1. Mg2BiYO6 (R3), mobile holes (h⁺): HSE06 with spin–orbit coupling (remark: The holes are so heavy that they may hop rather than move in bands, which the calculation assumes) Seebeck coefficient at 300 K (doping 1e+18 per cm³) 836 μV/K, Seebeck coefficient at 300 K (doping 1e+19 per cm³) 638 μV/K, Seebeck coefficient at 300 K (doping 1e+20 per cm³) 440 μV/K, Seebeck coefficient at 300 K (doping 1e+21 per cm³) 243 μV/K
2. Bi3InSn2Se8 (C2/m), holes: r²SCAN with spin–orbit coupling (remark: The undoped crystal's own electrons and holes change the coefficient by 10 μV/K or more up to 10²⁰ per cm³ at 300 K, up to 10²⁰ at 600 K and up to 10²¹ at 900 K, and the second set's often at heavier doping and lower temperature too. Those values, of which some even have their sign reversed, hang on the gap, and on giving electrons and holes the same relaxation time. r2SCAN usually makes a gap too narrow. HSE06 gives these bands a gap of 0.08 eV) Seebeck coefficient at 300 K (doping 1e+19 per cm³) 21 μV/K
3. Al2ZnSe4 (Fd-3m), electron carriers: HSE06 with spin–orbit coupling Seebeck coefficient at 300 K (doping 1e+18 per cm³) -416 μV/K, Seebeck coefficient at 300 K (doping 1e+19 per cm³) -238 μV/K, Seebeck coefficient at 300 K (doping 1e+20 per cm³) -112 μV/K, Seebeck coefficient at 300 K (doping 1e+21 per cm³) -29 μV/K
4. ScBiSe3 (R3m), mobile holes (h⁺): HSE06 with spin–orbit coupling Seebeck coefficient at 300 K (doping 1e+21 per cm³) 22 μV/K
5. SnCdCu2Te2S2 (Fmm2), mobile holes (h⁺): HSE06 with spin–orbit coupling Seebeck coefficient at 300 K (doping 1e+18 per cm³) 414 μV/K, Seebeck coefficient at 300 K (doping 1e+19 per cm³) 230 μV/K, Seebeck coefficient at 300 K (doping 1e+20 per cm³) 102 μV/K, Seebeck coefficient at 300 K (doping 1e+21 per cm³) 58 μV/K
6. MoV2O8 (C2/m), mobile holes (h⁺): HSE06 with spin–orbit coupling Seebeck coefficient at 300 K (doping 1e+18 per cm³) 700 μV/K, Seebeck coefficient at 300 K (doping 1e+19 per cm³) 502 μV/K, Seebeck coefficient at 300 K (doping 1e+20 per cm³) 306 μV/K, Seebeck coefficient at 300 K (doping 1e+21 per cm³) 130 μV/K
7. 8H-SiC, mobile holes (h⁺): HSE06 with spin–orbit coupling Seebeck coefficient at 300 K (doping 1e+18 per cm³) 605 μV/K, Seebeck coefficient at 300 K (doping 1e+19 per cm³) 407 μV/K, Seebeck coefficient at 300 K (doping 1e+21 per cm³) 69 μV/K
8. β-GeSe2, electron carriers: DFT-HSE06 Seebeck coefficient at 300 K (doping 1e+21 per cm³) -25 μV/K